Task: estimate the r²SCAN+rVV10 result for La3RuI3 (P-31m).
Answer: density 5.71 g/cm³, cohesive energy 4.50 eV/atom and states at Fermi level 0.689 per eV per atom

Q: What does r²SCAN+rVV10 give for Cs₃Ag₂Te₆ (I4/mmm) (no spin)?
A: The density is 5.62 g/cm³, the cohesive energy is 2.79 eV/atom and the states at Fermi level is 0.391 per eV per atom.